DFT results

crystal & symmetry & method & result \\
\hline
MnPd7 & Fm-3m & r2SCAN meta-GGA & Bader volume averaged over Mn sites 10.8 Å^3; Bader volume averaged over Pd sites 15.5 Å^3 \\
C5H6N4O & P21/c & r2SCAN+rVV10 & formation energy per atom -0.08 eV atom⁻¹ \\
BaAg$_{2}$Bi$_{2}$ & P2$_{1}$/m & r2SCAN+rVV10 & Drude plasma energy ħΩ_p 3.80 eV; root mean square (RMS) electron velocity on the Fermi surface 6.42 ×10⁵ m/s; figure of merit ρ$_{0λ}$ 25.2 ×10⁻¹⁶ Ω m²; lowest free-carrier plasma energy 1.55 eV; maximum plasma frequency 4.55 eV; resistivity × MFP along the best axis 18.1 ×10⁻¹⁶ Ω m² \\
CaRh4Sb12 & Im-3 & r2SCAN meta-GGA & unscreened free-carrier plasma energy ħω_p 1.80 eV; lowest plasmon energy ħω_pl 16.07 eV; absorptance averaged over the solar spectrum in the opaque limit 48 %; visible light transmittance of a 10 nm film 14 %; average interband contribution to Im(ε) in the 800–2500 nm range 15 \\
Sr$_{3}$Mg$_{6}$In$_{5}$ & Immm & r2SCAN meta-GGA & stiffness matrix element C$_{44}$ 29.3 GPa; stiffness matrix element C$_{55}$ 22.9 GPa; stiffness matrix element C$_{66}$ 35.4 GPa \\
Sc$_{3}$CS$_{2}$ & C2/m & r2SCAN meta-GGA & stiffness matrix element C$_{46}$ 15.0 GPa \\
LaInAs & P4/nmm & r2SCAN+rVV10 & La 5d partial density of states at the Fermi level per eV per La atom 0.37; La 4f partial density of states at the Fermi level per eV per La atom 0.072; In 5s partial density of states at the Fermi level per eV per In atom 0.057; In 5p partial density of states at the Fermi level per eV per In atom 0.30; As 4s partial density of states at the Fermi level per eV per As atom 0.007; As 4p partial density of states at the Fermi level per eV per As atom 0.066 \\
BaPd$_{2}$P$_{3}$ & P2$_{1}$/c & r2SCAN meta-GGA & V/N 22.6 Å³ per atom \\